aqueous cleavage of the Si-H bond of Si-H at a corner of a ten-atom cage cut from silicon and capped with H, as on a (111) face (a cluster model of silicon) by water (helped by NH3), 3 extra explicit H2O, [etchant] = 1 M, associative alternative to the lowest pathway found by PBE0-D3(BJ)/SMD//B3LYP-D4 (remark: this method missed its lab check) => Gibbs free energy barrier at 25 °C (largest rise from the reactants or any preceding minimum) 110.3 kJ mol⁻¹
the aqueous oxidation of the Ge-Si bond of GeH(SiH3)2-SiH3 (a cluster model of SiGe) by H2O2 with F⁻, 3 further explicit waters, etchant at 1 mol/L, its parts already together, an alternative to the lowest path found, multistep oxidation by ωB97M-V/SMD//B3LYP-D4 (remark: this method missed its lab check; rough, as a constrained structure stands in for a saddle; ωB97M-V's barriers for Ge and SiGe are far above those from measured etch rates) => Gibbs free energy barrier at 25 °C (largest rise from the reactants or any preceding minimum) 93.1 kJ mol⁻¹
aqueous Ti-O scission with HCl as the etching species (Ti(OH)F2-OTi(OH)3 cluster for TiO2), +3 explicit H2O, 1 M etchant in already associated form, alternative to the lowest route found, entering ligand binds the metal first by r2SCAN-D4/SMD//B3LYP-D4 (remark: this method missed its lab check; the metal has fewer neighbors than in many solids, so may react far more easily than its film; the metal may hold too few waters; ωB97M-V's barriers on metals are below measured ones; forms with a further bridge, which can be much lower, were left out) => Gibbs free energy barrier at 25 °C (largest rise from the reactants or any preceding minimum) 61.5 kJ mol⁻¹
aqueous cleavage of the Si-Ge bond of Si(OH)2-Ge on an edge of a ten-atom cage cut from silicon and capped with H, as on a (100) face, with Si elsewhere (a cluster model of SiGe) by F⁻, associative attack at 1 molar etchant, with 3 more water molecules included explicitly by LC-ωPBE-D3(BJ)/SMD//B3LYP-D4 (remark: this method missed its lab check; ωB97M-V's barriers for Ge and SiGe are far above those from measured etch rates) => Gibbs free energy barrier at 25 °C (largest rise from the reactants or any preceding minimum) 48.7 kJ mol⁻¹, log10 k (Eyring, per bond, k in s⁻¹, 25 °C, 1 M etchant) 4.3
the aqueous cleavage of the In-N bond of In(OH)F(H2O)-NHIn(OH)2(H2O) (a cluster model of InN) by water, 3 further explicit waters, in pure water, hydrolysis by PBE0-D3(BJ)/SMD//B3LYP-D4 (remark: this method missed its lab check; the metal has fewer neighbors than in many solids, so may react far more easily than its film; the metal may hold too few waters; ωB97M-V's barriers on metals are below measured ones; forms with a further bridge, which can be much lower, were left out) => Gibbs free energy barrier at 25 °C (largest rise from the reactants or any preceding minimum) 57.2 kJ mol⁻¹, log10 of the per-bond transition state theory rate in s⁻¹ at 25 °C in pure H2O 2.8
the aqueous cleavage of the Si-H bond of SiH2(CH3)-H (a cluster model of hydrogen-rich SiC or SiCO) by HF2⁻, 3 further explicit waters, etchant at 1 mol/L, associative path by DLPNO-CCSD(T)/CBS//B3LYP-D4 plus ωB97M-V/SMD solvation (remark: this method missed its lab check) => Gibbs free energy barrier at 25 °C (largest rise from the reactants or any preceding minimum) 87.7 kJ mol⁻¹, log10 k (Eyring, per bond, k in s⁻¹, 25 °C, 1 M etchant) -2.6
aqueous cleavage of the Si-Si bond of SiH(OH)-SiH2 in the ring SiH(OH)(SiH2)5 (a cluster model of amorphous silicon) by water, neat H₂O, 3 added explicit H₂O, associative route other than the lowest-lying one located by LC-ωPBE-D3(BJ)/SMD//B3LYP-D4 (remark: this method missed its lab check; the vibrations don't confirm a saddle) => Gibbs free energy barrier at 25 °C (largest rise from the reactants or any preceding minimum) 106.5 kJ mol⁻¹
reaction of the OH⁻ anion with Si(OH)F2–OSiH3 (model compound for SiO2) that cleaves the Si–O linkage in water, 6 extra explicit H2O, [etchant] = 1 M, associative alternative to the lowest pathway found by ωB97M-V/SMD//B3LYP-D4 (remark: this method missed its lab check) => Gibbs free energy barrier at 25 °C (largest rise from the reactants or any preceding minimum) 65.3 kJ mol⁻¹
aqueous Sn-O scission with HF as the etching species (Sn(OH)2F-OSn(OH)3 cluster for SnO2), alternative path (not the lowest found) with the incoming ligand adding to the metal first, 3 extra explicit waters, 1 M etchant by r2SCAN-D4/SMD//B3LYP-D4 (remark: this method missed its lab check; the metal has fewer neighbors than in many solids, so may react far more easily than its film; the metal may hold too few waters; ωB97M-V's barriers on metals are below measured ones; forms with a further bridge, which can be much lower, were left out) => Gibbs free energy barrier at 25 °C (largest rise from the reactants or any preceding minimum) 60.8 kJ mol⁻¹
aqueous-phase hydrolysis of the Al-O linkage by water in the Al(OH)F(H2O)-OAl(OH)2(H2O) cluster representing Al2O3, hydrolysis pathway, in pure water, 3 extra water molecules treated explicitly by r2SCAN-D4/SMD//B3LYP-D4 (remark: this method missed its lab check; the metal has fewer neighbors than in many solids, so may react far more easily than its film; the metal may hold too few waters; ωB97M-V's barriers on metals are below measured ones; forms with a further bridge, which can be much lower, were left out) => Gibbs free energy barrier at 25 °C (largest rise from the reactants or any preceding minimum) 40.8 kJ mol⁻¹, log10 of the per-bond transition state theory rate in s⁻¹ at 25 °C in pure H2O 5.6
aqueous Si-O scission with H3PO4 as the etching species (SiF3-OSi(OH)3 cluster for SiO2), 1 additional explicit water molecule(s), 1 M etchant, competing associative route other than the lowest path found by ωB97M-V/C-PCM//B3LYP-D4 (remark: this method missed its lab check; rough, as a constrained structure stands in for a saddle) => Gibbs free energy barrier at 25 °C (largest rise from the reactants or any preceding minimum) 50.0 kJ mol⁻¹
aqueous-phase Si–O bond-breaking reaction between H3PO4 and Si(OH)3-OH, 1 additional explicit water molecule(s), etchant 1 mol/L, associative pathway by ωB97M-V/SMD//B3LYP-D4 (remark: this method missed its lab check) => Gibbs free energy barrier at 25 °C (largest rise from the reactants or any preceding minimum) 56.3 kJ mol⁻¹, log10 k (Eyring, per bond, k in s⁻¹, 25 °C, 1 M etchant) 2.9, log_10 of the second-order transition-state theory rate constant per bond in M⁻¹ s⁻¹ (25 °C, dilute limit) 2.9
aqueous oxidation of the Si-H bond of Si(CH3)3-H (a cluster model of hydrogen-rich SiC or SiCO) by HO2⁻, 3 further explicit waters, etchant at 1 mol/L, a second alternative to the lowest path found, multistep oxidation by PBE0-D3(BJ)/SMD//B3LYP-D4 (remark: this method missed its lab check) => Gibbs free energy barrier at 25 °C (largest rise from the reactants or any preceding minimum) 104.7 kJ mol⁻¹
HF2⁻-driven scission of the Si–P bond of Si(OH)3–PH2, a cluster model of P-doped silicon, in aqueous solution, associative attack at 1 molar etchant, with 3 more water molecules included explicitly by DLPNO-CCSD(T)/CBS//B3LYP-D4 plus ωB97M-V/SMD solvation (remark: this method missed its lab check) => Gibbs free energy barrier at 25 °C (largest rise from the reactants or any preceding minimum) 47.9 kJ mol⁻¹, log10 k (Eyring, per bond, k in s⁻¹, 25 °C, 1 M etchant) 4.4
H2PO4⁻-mediated Si–N bond breaking in the Si(OH)F2-NHSiH3 cluster model of silicon nitride in water, associative attack at 1 molar etchant, with 3 more water molecules included explicitly by ωB97M-V/SMD//B3LYP-D4 (remark: this method missed its lab check; ωB97M-V's Si-N barriers are far below those from measured etch rates) => Gibbs free energy barrier at 25 °C (largest rise from the reactants or any preceding minimum) 21.9 kJ mol⁻¹, log10 k (Eyring, per bond, k in s⁻¹, 25 °C, 1 M etchant) 9.0, log_10 of the second-order transition-state theory rate constant per bond in M⁻¹ s⁻¹ (25 °C, dilute limit) 9.0
reaction in which H2O2 in water oxidizes the germanium–silicon bond of the SiGe model cluster GeH(GeH3)(SiH3)-SiH3, 3 further explicit waters, etchant at 1 mol/L, a second alternative to the lowest path found, one-step oxidation by r2SCAN-D4/SMD//B3LYP-D4 (remark: this method missed its lab check; ωB97M-V's barriers for Ge and SiGe are far above those from measured etch rates) => Gibbs free energy barrier at 25 °C (largest rise from the reactants or any preceding minimum) 84.1 kJ mol⁻¹
the aqueous oxidation of the Ge-Ge bond of GeH2(GeH3)-GeH3 (a cluster model of germanium) by H2O2, 1 further explicit water, etchant at 1 mol/L, one-step oxidation by r2SCAN-D4/SMD//B3LYP-D4 (remark: this method missed its lab check; another saddle is lower in this method; ωB97M-V's barriers for Ge and SiGe are far above those from measured etch rates) => Gibbs free energy barrier at 25 °C (largest rise from the reactants or any preceding minimum) 154.2 kJ mol⁻¹, log10 k (Eyring, per bond, k in s⁻¹, 25 °C, 1 M etchant) -14.2
Ge(SiH3)3-SiH3 + ClO⁻ reaction in aqueous solution (Ge–Si bond oxidation, SiGe cluster model), 1 M etchant, +3 explicit H2O, multi-step oxidation by ωB97M-V/C-PCM//B3LYP-D4 (remark: this method missed its lab check; only the oxidant's O transfer was searched, and its Cl transfer may be much faster; ωB97M-V's barriers for Ge and SiGe are far above those from measured etch rates) => Gibbs free energy barrier at 25 °C (largest rise from the reactants or any preceding minimum) 50.1 kJ mol⁻¹, log10 k (Eyring, per bond, k in s⁻¹, 25 °C, 1 M etchant) 4.0
aqueous cleavage of the Ti-N bond of Ti(NH2)3-NHTi(NH2)3 (a cluster model of a nitrogen-rich nitride of Ti) by water, hydrolysis pathway, in pure water, 3 extra water molecules treated explicitly by r2SCAN-D4/SMD//B3LYP-D4 (remark: this method missed its lab check; the metal has fewer neighbors than in many solids, so may react far more easily than its film; the metal may hold too few waters; ωB97M-V's barriers on metals are below measured ones; forms with a further bridge, which can be much lower, were left out) => Gibbs free energy barrier at 25 °C (largest rise from the reactants or any preceding minimum) 22.0 kJ mol⁻¹, log10 of the per-bond transition state theory rate in s⁻¹ at 25 °C in pure H2O 8.9
the aqueous cleavage of the Si-Si bond of SiH(SiH3)2-SiH3 (a cluster model of silicon) by HF2⁻, 2 further explicit waters, etchant at 1 mol/L, associative path by ωB97M-V/C-PCM//B3LYP-D4 (remark: this method missed its lab check) => Gibbs free energy barrier at 25 °C (largest rise from the reactants or any preceding minimum) 108.6 kJ mol⁻¹, log10 k (Eyring, per bond, k in s⁻¹, 25 °C, 1 M etchant) -6.2
Si–N bond cleavage by OH⁻ at Si(NH2)2-NH in the Si(NH2)2NH(SiH2NH)3 ring (silicon nitride cluster model) in aqueous solution, 3 extra explicit H2O, [etchant] = 1 M, associative alternative to the lowest pathway found by LC-ωPBE-D3(BJ)/SMD//B3LYP-D4 (remark: this method missed its lab check; ωB97M-V's Si-N barriers are far below those from measured etch rates) => Gibbs free energy barrier at 25 °C (largest rise from the reactants or any preceding minimum) 80.6 kJ mol⁻¹
the aqueous cleavage of the Ge-Ge bond of Ge(OGeH3)2(GeH3)-GeH3 (a cluster model of germanium under its native oxide) by OH⁻, 3 further explicit waters, etchant at 1 mol/L, associative path by ωB97M-V/C-PCM//B3LYP-D4 (remark: this method missed its lab check; ωB97M-V's barriers for Ge and SiGe are far above those from measured etch rates) => Gibbs free energy barrier at 25 °C (largest rise from the reactants or any preceding minimum) 63.8 kJ mol⁻¹, log10 k (Eyring, per bond, k in s⁻¹, 25 °C, 1 M etchant) 1.6
Zr–N bond breaking by HF2⁻(aq) in the Zr(OH)3-NHZr(OH)3 cluster model of an oxidized Zr nitride surface, pathway with the entering group first bound to the metal, at 1 M etchant with 3 more explicit waters by LC-ωPBE-D3(BJ)/SMD//B3LYP-D4 (remark: this method missed its lab check; the metal has fewer neighbors than in many solids, so may react far more easily than its film; the metal may hold too few waters; ωB97M-V's barriers on metals are below measured ones; forms with a further bridge, which can be much lower, were left out) => Gibbs free energy barrier at 25 °C (largest rise from the reactants or any preceding minimum) 71.7 kJ mol⁻¹, log10 k (Eyring, per bond, k in s⁻¹, 25 °C, 1 M etchant) 0.2
aqueous cleavage of the Si-As bond of SiH2(OH)-AsH2 (a cluster model of arsenic-doped silicon) by OH⁻ with N(CH3)4⁺, associative mechanism, 3 additional explicit waters, preformed etchant complex at 1 mol/L by r2SCAN-D4/SMD//B3LYP-D4 (remark: this method missed its lab check) => Gibbs free energy barrier at 25 °C (largest rise from the reactants or any preceding minimum) 55.7 kJ mol⁻¹, log10(k_Eyring/s⁻¹) per bond at 25 °C with 1 mol/L pre-associated etchant 3.0